{"compound": "gas-phase reaction LaCp3(AsH3) → LaCp3 + AsH3", "method": "ωB97M-V//PBE0-D3(BJ)", "remark": "not checked against measurements", "BDE_298 [kJ/mol]": 41.5, "Gibbs free energy of reaction at 298 K and 1 bar [kJ/mol]": 0.0, "Gibbs free energy of reaction at 500 K and 1 bar [kJ/mol]": -30, "Gibbs free energy of reaction at 700 K and 1 bar [kJ/mol]": -60}
{"compound": "O2 molecule at an interstitial site in amorphous InGaZnO with an In:Ga:Zn ratio of 1:1:4", "system": "Fermi level at the CBM, referenced to gas-phase O2", "method": "r²SCAN", "remark": "a learned potential made the glass; not checked against measurements, and a related check on crystals missed; without dispersion", "SD of E_f over sites next to voids (q = 0) [eV]": 0.28, "SD of E_f over sites next to voids (q = -1) [eV]": 0.29, "SD of E_f over sites next to voids (q = -2) [eV]": 0.24}